Computed values

Compound	System	Functional	Remark	Result
Pt on Si's site near the interface of SiO2 on Si0.75Ge0.25(001) strained to Si	3.4 Å into the Si0.75Ge0.25 from interface 1	HISS	one site in one model	defect transition level (0/-1) above EV of Si0.75Ge0.25 0.75 eV
interstitial H near the interface of pseudomorphic Si on Si0.75Ge0.25(001)	6.8 Å into Si from interface 1, 2 Si bonds at q = +1, 1 Si bonds at q = -1	hybrid DFT (HSE06)	one site in one model; its depth differs with its charge; this method missed its lab check	defect transition level (+1/-1) above EV of Si0.75Ge0.25 0.58 eV; trap depth below the Si0.75Ge0.25 conduction band edge, +1/-1 transition 0.43 eV; +1/-1 trap level above the silicon valence band edge 0.74 eV; energy from the +1/-1 defect level up to the conduction band minimum of silicon 0.24 eV